DFT results

Compound	Space group	Case	Method	Remark	Result	measured
ordered Cd0.25Zn0.75O	#160	P = 3 GPa	PET-OMAD-S (machine-learned potential)	-	lowest optical phonon at the zone centre (negative if imaginary) 39.12 cm⁻¹	-
BaRuAsO6	P312	-	GAM	not the ground state; doubtful: the gap is so narrow that the bands may be crossed or inverted	calculated band gap 0.03 eV	-
ordered In0.25Al0.75P	#160	-	PBEsol	without LO-TO splitting	top optical phonon 456 cm-1	-
strontium carbonate	#44	-	r²SCAN	doubtful	hole mass (harmonic mean over directions) 3.802 m_e	-
Ga2CuAuO4	#187	P = 8 GPa	HSE06+BSE	-	binding energy of the lowest direct exciton 0.228 eV; refractive index at 589 nm with excitons 2.928	-
AlCuPtRu	#47	-	r²SCAN	without LO-TO splitting	top optical phonon 320 cm-1	-
SrFI	#129	-	r²SCAN	-	calculated band gap 5.09 eV	-
zinc blende gallium antimonide	-	P = 3 GPa	PET-OMAD-S (machine-learned potential)	-	longitudinal speed of sound in a polycrystal 4.064 km/s; transverse speed of sound in a polycrystal 2.107 km/s; elastic Debye temperature 234.1 K	GaSb (F-43m) at ambient pressure: longitudinal speed of sound 4.26 km/s (298 K), transverse speed of sound 2.52 km/s, Debye temperature 265 K
In4NAs3	#38	-	HSE12+SOC	-	calculated band gap 0.00 eV	-
SnCa4As7	#8	-	r²SCAN	-	volume 23.6 Å³/atom	-
ZnPbAs2	R3m	-	HSE06	-	calculated band gap 0.00 eV	-
Cd4CaSrSe6	#5	-	optB88-vdW	doubtful: it includes the strain energy of another functional's geometry	energy of mixing from SrCa5Se6 and SrCd5Se6 in the C2/m structure 13.28 meV/atom	-
NbHf3CN3	#71	-	PBEsol+DMFT	-	largest lasting moment of a d shell in the paramagnet 0.124 μB; largest instantaneous moment of a d shell 1.634 μB; mass enhancement of the quasiparticles 1.051	-
Bi3O4Cl	#123	-	r2SCAN+D4	without LO-TO splitting	top optical phonon 515 cm-1	-
AlHg2CuSe2S2	#42	-	HSE06	-	hole mass (harmonic mean over directions) 0.291 m_e; energy of mixing from CuHg2AlS4 and CuHg2AlSe4 in the I-42m structure 7.347 meV/atom	-
Ga2Cs2SeTe3	#5	-	r2SCAN+D3(BJ)+SOC	-	mean electron mass 0.47 m_e	-